Simulation summary

AlN, point defect Li_Al, [defect] = 1×10²⁰ cm⁻³, q = -2, ignoring scattering from mobile carriers; PBEsol (partly with r2SCAN force constants) + T-matrix and Boltzmann transport (remark: the same calculation in r2SCAN missed its lab check on dopants that give free carriers; the defect's scattering is probably a little low); lattice thermal conductivity at 300 K (perpendicular to c) 207 W/(m K); lattice thermal conductivity at 300 K (along c) 187 W/(m K)
GaN, point defect S_N, charge state +1, free-carrier scattering neglected, defect concentration 1 × 10²⁰ cm⁻³, directionally averaged; HSE06 (partly with r2SCAN force constants) + T-matrix and Boltzmann transport (remark: the same calculation in r2SCAN missed its lab check on dopants that give free carriers); lattice thermal conductivity at 300 K (with only the defect's mass change) 230 W/(m K)
zinc-blende GeSi, point defect Mg_i, ordered model, q = +2, n_def = 1×10²⁰ cm⁻³, without phonon-carrier scattering; PBEsol (partly with r2SCAN force constants) + T-matrix and Boltzmann transport (remark: the same calculation in r2SCAN missed its lab check on dopants that give free carriers; the real, disordered material conducts heat much less well); lattice thermal conductivity at 300 K (free paths limited by boundaries to 20 nm) 7.60 W/(m K); lattice thermal conductivity at 300 K (free paths limited by boundaries to 100 nm) 17.0 W/(m K); lattice thermal conductivity at 300 K (free paths limited by boundaries to 1000 nm) 38.0 W/(m K)
4H-SiC (No. 186), point defect Zn_i, 4H host, orientation-averaged, 1×10²⁰ defects per cm³ in charge state +2, scattering by free electrons and holes omitted; HSE06 (partly with r2SCAN force constants) + T-matrix and Boltzmann transport (remark: the same calculation in r2SCAN missed its lab check on dopants that give free carriers; the defect's scattering is probably a little low); lattice thermal conductivity at 300 K (with only the defect's force-constant change, as if it had no mass) 297 W/(m K)
bixbyite In2O3 (Ia-3), interstitial Fe, charge +3, 5 unpaired electrons, no free-carrier scattering; HSE06 (partly with r2SCAN force constants) + T-matrix and Boltzmann transport (remark: the same calculation in r2SCAN missed its lab check on dopants that give free carriers; the defect's scattering is probably a little low; leaves out scattering by the defect's spin or reorientation; rough, as it's largely extrapolated to long waves); lattice thermal conductivity at 300 K (1e21 defects/cm³) 3.08 W/(m K)
cubic BAs (F-43m), Sb on B's site, charge +2, no free-carrier scattering; r2SCAN + T-matrix and Boltzmann transport (remark: this method missed its lab check on dopants that give free carriers); lattice thermal conductivity at 300 K (1e17 defects/cm³) 1420 W/(m K); lattice thermal conductivity at 300 K (1e18 defects/cm³) 1190 W/(m K); lattice thermal conductivity at 300 K (1e19 defects/cm³) 542 W/(m K); lattice thermal conductivity at 300 K (1e20 defects/cm³) 143 W/(m K); lattice thermal conductivity at 300 K (1e21 defects/cm³) 42.9 W/(m K)
GaAs, gallium monovacancy (V_Ga), defects of charge -3, ignoring scattering from mobile carriers; r2SCAN + T-matrix and Boltzmann transport (remark: this method missed its lab check on dopants that give free carriers; the defect's scattering is probably a little low; the change in the bonds probably reaches beyond the atoms calculated; a lower structure may have been missed; this charge state may not be the stable one); lattice thermal conductivity at 300 K (1e17 defects/cm³) 42.5 W/(m K); lattice thermal conductivity at 300 K (1e18 defects/cm³) 41.7 W/(m K); lattice thermal conductivity at 300 K (1e19 defects/cm³) 35.6 W/(m K); lattice thermal conductivity at 300 K (1e20 defects/cm³) 18.8 W/(m K); lattice thermal conductivity at 300 K (1e21 defects/cm³) 6.61 W/(m K)
monoclinic ZrO2, point defect Zn_Zr, charge state -2, free-carrier scattering neglected, defect concentration 1 × 10²⁰ cm⁻³, directionally averaged; r2SCAN + T-matrix and Boltzmann transport (remark: this method missed its lab check on dopants that give free carriers; the host's anharmonic force constants fit less well than usual); lattice thermal conductivity at 300 K (with only the defect's mass change) 10.7 W/(m K)
beta-Si3N4, point defect Mn_Si, charge state -2, 5 unpaired electrons, free-carrier scattering neglected, defect concentration 1 × 10²⁰ cm⁻³, directionally averaged; r2SCAN + T-matrix and Boltzmann transport (remark: this method missed its lab check on dopants that give free carriers; the defect's scattering is probably a little low; leaves out scattering by the defect's spin or reorientation; may not be converged in the phonon mesh; this method makes the pure crystal's conductivity far too high); lattice thermal conductivity at 300 K (with only the defect's force-constant change) 87.9 W/(m K)
Si, point defect Ir_Si, defects of charge +1, ignoring scattering from mobile carriers; HSE06 (partly with r2SCAN force constants) + T-matrix and Boltzmann transport (remark: the same calculation in r2SCAN missed its lab check on dopants that give free carriers; from a small supercell, whose images affect the defect strongly); lattice thermal conductivity at 300 K (1e17 defects/cm³) 172 W/(m K); lattice thermal conductivity at 300 K (1e18 defects/cm³) 161 W/(m K); lattice thermal conductivity at 300 K (1e19 defects/cm³) 125 W/(m K); lattice thermal conductivity at 300 K (1e20 defects/cm³) 60.4 W/(m K)
alpha-Ga2O3 (R-3c), In on Ga's site, neutral, averaged over directions; PBEsol (partly with r2SCAN force constants) + T-matrix and Boltzmann transport (remark: the same calculation in r2SCAN missed its lab check); lattice thermal conductivity at 300 K (1e17 defects/cm³) 15.3 W/(m K); lattice thermal conductivity at 300 K (1e18 defects/cm³) 15.2 W/(m K); lattice thermal conductivity at 300 K (1e19 defects/cm³) 15.2 W/(m K); lattice thermal conductivity at 300 K (1e20 defects/cm³) 14.5 W/(m K); lattice thermal conductivity at 300 K (1e21 defects/cm³) 11.3 W/(m K)
MgO, point defect Fe_i, 1 × 10^20 defects per cm^3, each with charge +2 and 4 unpaired electrons, no phonon scattering by free carriers; PBEsol (partly with r2SCAN force constants) + T-matrix and Boltzmann transport (remark: the same calculation in r2SCAN missed its lab check on dopants that give free carriers; the defect's scattering is probably a little low; leaves out scattering by the defect's spin or reorientation); lattice thermal conductivity at 300 K (with only the defect's force-constant change, as if it had no mass) 32.2 W/(m K)
corundum (Al2O3), point defect Sn_Al, charge state +1, free-carrier scattering neglected, defect concentration 1 × 10²⁰ cm⁻³, directionally averaged; r2SCAN + T-matrix and Boltzmann transport (remark: this method missed its lab check on dopants that give free carriers; the defect's scattering is probably a little low); lattice thermal conductivity at 300 K (with only the defect's force-constant change) 36.6 W/(m K)
α-BeO, point defect Cl_O, [defect] = 1×10²⁰ cm⁻³, q = +1, ignoring scattering from mobile carriers; PBEsol (partly with r2SCAN force constants) + T-matrix and Boltzmann transport (remark: the same calculation in r2SCAN missed its lab check on dopants that give free carriers; the defect's scattering is probably a little low); lattice thermal conductivity at 300 K (perpendicular to c) 201 W/(m K); lattice thermal conductivity at 300 K (along c) 206 W/(m K)
ZnInGaO4 (No. 160), point defect Au_In, ordered host, defect charge +2, defect density 1E20/cm³, carrier scattering of phonons omitted, direction-averaged; PBEsol (partly with r2SCAN force constants) + T-matrix and Boltzmann transport (remark: the same calculation in r2SCAN missed its lab check on dopants that give free carriers; the change in the bonds probably reaches beyond the atoms calculated; the real, disordered material conducts heat much less well); lattice thermal conductivity at 300 K (with only the defect's mass change) 20.9 W/(m K)
zinc-blende BN, point defect Na_B, [defect] = 1×10²⁰ cm⁻³, q = -2, ignoring scattering from mobile carriers; PBEsol (partly with r2SCAN force constants) + T-matrix and Boltzmann transport (remark: the same calculation in r2SCAN missed its lab check on dopants that give free carriers); lattice thermal conductivity at 300 K (with only the defect's mass change) 640 W/(m K)
diamond-cubic Ge (Fd-3m), Ru on Ge's site, neutral, 1e20 defects/cm³; PBEsol (partly with r2SCAN force constants) + T-matrix and Boltzmann transport (remark: the same calculation in r2SCAN missed its lab check; from a small supercell, whose images affect the defect strongly; the host's gap nearly or wholly closes in this functional; sensitive to a small gap between the defect's levels); lattice thermal conductivity at 300 K (free paths limited by boundaries to 20 nm) 6.04 W/(m K); lattice thermal conductivity at 300 K (free paths limited by boundaries to 100 nm) 11.7 W/(m K); lattice thermal conductivity at 300 K (free paths limited by boundaries to 1000 nm) 21.2 W/(m K)
AlAs, point defect Mo_Al, 1 × 10^20 defects per cm^3, each with charge +1 and 2 unpaired electrons, no phonon scattering by free carriers; HSE06 (partly with r2SCAN force constants) + T-matrix and Boltzmann transport (remark: the same calculation in r2SCAN missed its lab check on dopants that give free carriers; the defect's scattering is probably a little low; leaves out scattering by the defect's spin or reorientation); lattice thermal conductivity at 300 K (with only the defect's force-constant change) 61.0 W/(m K)
GaP, point defect Na_Ga, [defect] = 1×10²⁰ cm⁻³, q = -2, ignoring scattering from mobile carriers; HSE06 (partly with r2SCAN force constants) + T-matrix and Boltzmann transport (remark: the same calculation in r2SCAN missed its lab check on dopants that give free carriers); lattice thermal conductivity at 300 K (with only the defect's mass change) 81.6 W/(m K)
monoclinic HfO2, point defect Ni_i, charge state +2, free-carrier scattering neglected, defect concentration 1 × 10²⁰ cm⁻³, directionally averaged; PBEsol (partly with r2SCAN force constants) + T-matrix and Boltzmann transport (remark: the same calculation in r2SCAN missed its lab check on dopants that give free carriers; the defect's scattering is probably a little low; the host's anharmonic force constants fit less well than usual); lattice thermal conductivity at 300 K (with only the defect's force-constant change, as if it had no mass) 11.4 W/(m K)
zinc-blende InAs (F-43m), Fe on In's site, neutral, 5 unpaired electrons; HSE06 (partly with r2SCAN force constants) + T-matrix and Boltzmann transport (remark: the same calculation in r2SCAN missed its lab check; leaves out scattering by the defect's spin or reorientation); lattice thermal conductivity at 300 K (1e17 defects/cm³) 27.2 W/(m K); lattice thermal conductivity at 300 K (1e18 defects/cm³) 27.2 W/(m K); lattice thermal conductivity at 300 K (1e19 defects/cm³) 26.3 W/(m K); lattice thermal conductivity at 300 K (1e20 defects/cm³) 20.8 W/(m K); lattice thermal conductivity at 300 K (1e21 defects/cm³) 10.0 W/(m K)
zinc-blende InP (F-43m), W on In's site, charge +1, 2 unpaired electrons, no free-carrier scattering, 1e20 defects/cm³; r2SCAN + T-matrix and Boltzmann transport (remark: this method missed its lab check on dopants that give free carriers; the defect's scattering is probably a little low; leaves out scattering by the defect's spin or reorientation); lattice thermal conductivity at 300 K (with only the defect's force-constant change) 37.0 W/(m K)
ZnO, point defect Se_O, charge state 0, orientational average; r2SCAN + T-matrix and Boltzmann transport (remark: this method missed its lab check); lattice thermal conductivity at 300 K (1e17 defects/cm³) 48.0 W/(m K); lattice thermal conductivity at 300 K (1e18 defects/cm³) 47.6 W/(m K); lattice thermal conductivity at 300 K (1e19 defects/cm³) 44.1 W/(m K); lattice thermal conductivity at 300 K (1e20 defects/cm³) 31.5 W/(m K); lattice thermal conductivity at 300 K (1e21 defects/cm³) 14.6 W/(m K)
rutile GeO2, point defect F_O, charge state +1, free-carrier scattering neglected, defect concentration 1 × 10²⁰ cm⁻³, directionally averaged; HSE06 (partly with r2SCAN force constants) + T-matrix and Boltzmann transport (remark: the same calculation in r2SCAN missed its lab check on dopants that give free carriers; the defect's scattering is probably a little low); lattice thermal conductivity at 300 K (free paths limited by boundaries to 20 nm) 14.2 W/(m K); lattice thermal conductivity at 300 K (free paths limited by boundaries to 100 nm) 25.3 W/(m K); lattice thermal conductivity at 300 K (free paths limited by boundaries to 1000 nm) 38.6 W/(m K)
cubic diamond (C), point defect K_C, charge state +1, 2 unpaired electrons, free-carrier scattering neglected; r2SCAN + T-matrix and Boltzmann transport (remark: this method missed its lab check on dopants that give free carriers; leaves out scattering by the defect's spin or reorientation; rough, as it's largely extrapolated to long waves); lattice thermal conductivity at 300 K (1e21 defects/cm³) 180 W/(m K)